Relaxed structures from a DFT study of the gas-phase protolysis TiH2I2 + H2 → TiH3I + HI

They can include metastable forms and fragments. Learned potentials proposed many of the starting structures.

The products' complex (4 H, 2 I and 1 Ti atoms, singlet), relaxed in ωB97X-D3(BJ):
7
pbc="F F F"
Ti 0.473 -0.497 0.037
H -0.827 -1.502 0.496
H 0.507 0.085 -1.543
I 2.414 -2.101 0.114
I -1.945 0.882 0.115
H 0.945 0.736 1.083
H -1.567 2.397 -0.303
